Computed values

GdBaO2 (R-3m) by r²SCAN => G 64 GPa, modulus of elasticity 159 GPa
HgTi8Sn7F48 (Fm-3m) by PBE0 => calculated VBM–CBM gap 4.36 eV
BeCa2AsP (Cmc21) by HSE06 => calculated VBM–CBM gap 0.29 eV
TcHf3Sr24O32 (Pm-3m) by HSEsol (remark: the magnetic order is undecided) => magnetic moment per atom 0.05 μB per atom
InAgTe2(112) slab (P-4m2) by r2SCAN+rVV10 => surface energy γ 0.38 J m⁻²
PbPtBr6 (C2/c), Tl on Pb's site by r2SCAN+rVV10, against HSE06's band edges => depth of the defect's deepest level from the nearer band edge 1.02 eV, donor CTL below the CB minimum 1.58 eV, dopant acceptor ionisation energy from the valence-band edge 1.02 eV
Sn3Au3K(100) slab (Pmmn) by r²SCAN => vacuum work function 3.88 eV
LaSc3Nb4(PO4)8(SO4)4 (P1) by r2SCANh => formation energy per atom -2.55 eV atom⁻¹
ordered Cd0.2Zn0.8Te (I-4), neutral Te vacancy (V(Te)) by r2SCAN+rVV10 => vacancy-induced change in total magnetic moment 0.00 Bohr magnetons
Pd2Te (Pnma) by r2SCAN+rVV10 => calculated VBM–CBM gap 0.00 eV
HfSc5N6(131) slab (C2/m) by r²SCAN (remark: on (131), next to N and Sc) => dissociation barrier of adsorbed H2 (r2SCAN) 0.59 eV, dissociative adsorption barrier of gas-phase H2 (r2SCAN) 0.498 eV, adsorption energy ΔE_ads of H2 dissociated into neighboring fragments, calculated with r2SCAN 0.35 eV, H2 dissociation TS energy (r2SCAN) 0.50 eV
TaInMg2O6 (R3) by r²SCAN => V/N 11.2 Å^3/atom
In3ZnAsSe4 (P1) by r2SCAN+rVV10 => hydrogenic donor ionization energy ED 13.9 meV, effective donor Bohr radius aD 47.4 Å, total (electronic + ionic) dielectric constant ε0 for screening of a point charge 10.9
Ag5Au2 (C2/c) by r²SCAN => magnetic moment per atom 0.00 μB per atom
AlWB MAB phase(010) slab by the study of adsorption in HSE06 (starting from r2SCAN's structures) => O adsorption energy (HSE06) -1.538 eV
LiGe3AsTe5 (Cm) by optB86b-vdW => formation energy per atom -0.21 eV atom⁻¹
Fe8CoZn3O16 (R3m) by r2SCAN+U => calculated VBM–CBM gap 1.67 eV
LaPr7Ni8Bi8 (F-43m) by HSE06 (remark: 4f levels left out) => calculated VBM–CBM gap 0.43 eV
Zn5CuZr (P4/mmm) by r²SCAN => incompressibility 104 GPa
Nb4Cu11TlTe16 (I-42m) by r²SCAN => r2SCAN electronic dielectric constant 9.03
CuAl8 (I4/mmm) by r²SCAN => G 43 GPa, modulus of elasticity 113 GPa
Sr2HoNbO6 (Fm-3m) by r²SCAN => r2SCAN electronic dielectric constant 4.21
TaMnLaSrO6 (P21) by HSE06 => calculated VBM–CBM gap 4.00 eV
InGaAsP (R3m) by HSE06 => calculated smallest direct band-gap energy Eg,dir 0.66 eV